hafnon (hafnium silicate), H_i–Ti_Hf complex, charge +1, atom: Si with 4 O at 1.60 to 1.71 Å, 2.2 Å from the defect / PBEsol ΔSCF on r2SCAN geometries (remark: such values missed their lab check; the frozen core may make Si's shifts 10 to 20% too large) / Si 2p core-level shift (CLS) referenced to the ideal bulk crystal 0.78 eV